{"compound": "C₁₀H₈Br₂Cl₂N₂Pt", "space_group": "P-1, triclinic", "system": "at 2 gigapascals", "method": "r2SCAN+D3(BJ)", "lowest zone-centre optic mode frequency (negative when imaginary) [cm⁻¹]": 47.75}
{"compound": "Ga₅Co₄Rh", "space_group": "P4/mmm, tetragonal", "method": "GGA-PBEsol", "lowest zone-centre optic mode frequency (negative when imaginary) [cm⁻¹]": 73.14}
{"compound": "FeIrLuB₂", "space_group": "I-4m2, tetragonal", "method": "HSE06", "lowest zone-centre optic mode frequency (negative when imaginary) [cm⁻¹]": 73.49}
{"compound": "Al₄RuCr₃", "space_group": "P4/mmm, tetragonal", "method": "PET-OMat-S (machine-learned potential)", "lowest zone-centre optic mode frequency (negative when imaginary) [cm⁻¹]": 110.1}
{"compound": "TiFe2Zn", "space_group": "P4/mmm", "method": "SevenNet-0 (machine-learned potential)", "remark": "doubtful: it relaxed to a cell whose proportions differ from the given one's by over 8%", "lowest zone-centre optic mode frequency (negative when imaginary) [cm⁻¹]": 170.4}
{"compound": "ordered InP₀.₄Sb₀.₆", "space_group": "Imm2, orthorhombic", "method": "PET-OMAD-S (machine-learned potential)", "lowest zone-centre optic mode frequency (negative when imaginary) [cm⁻¹]": 35.13}
{"compound": "Zn₂PbMgSe₄", "space_group": "I-42m, tetragonal", "method": "GGA-PBEsol", "lowest zone-centre optic mode frequency (negative when imaginary) [cm⁻¹]": 41.85}
{"compound": "YAu3B2", "space_group": "P6/mmm", "method": "vdW-DF2", "lowest zone-centre optic mode frequency (negative when imaginary) [cm⁻¹]": -45.07}
{"compound": "ordered Mg₀.₂Hg₀.₈Se₀.₂Te₀.₈", "space_group": "R3m, rhombohedral", "method": "PET-OMat-S+D3(BJ) (machine-learned potential)", "lowest zone-centre optic mode frequency (negative when imaginary) [cm⁻¹]": 12.53}
{"compound": "Pb₂AgAs₃", "space_group": "Cc, monoclinic", "method": "PET-OMat-S (machine-learned potential)", "lowest zone-centre optic mode frequency (negative when imaginary) [cm⁻¹]": 24.89}
{"compound": "Pd5Au", "space_group": "P4/mmm", "method": "EAM (force field)", "lowest zone-centre optic mode frequency (negative when imaginary) [cm⁻¹]": 56.22}
{"compound": "ordered Sr₀.₂Ca₀.₈Ag", "space_group": "P4/mmm, tetragonal", "method": "PET-OMat-S (machine-learned potential)", "lowest zone-centre optic mode frequency (negative when imaginary) [cm⁻¹]": 32.23}
{"compound": "Fe₂TaP₂", "space_group": "P-3m1, trigonal", "method": "GGA-PBEsol", "lowest zone-centre optic mode frequency (negative when imaginary) [cm⁻¹]": 146.4}
{"compound": "Ti₂PtCoSi₄", "space_group": "Pm, monoclinic", "method": "MACE-MPA-0 (machine-learned potential)", "remark": "doubtful: it relaxed to a cell whose proportions differ from the given one's by over 8%", "lowest zone-centre optic mode frequency (negative when imaginary) [cm⁻¹]": 91.07}
{"compound": "AuRhBa₂", "space_group": "R3m, rhombohedral", "method": "PET-OMat-S (machine-learned potential)", "lowest zone-centre optic mode frequency (negative when imaginary) [cm⁻¹]": 49.22}
{"compound": "AgNi₄La", "space_group": "F-43m, cubic", "method": "GGA-PBEsol", "lowest zone-centre optic mode frequency (negative when imaginary) [cm⁻¹]": 109.0}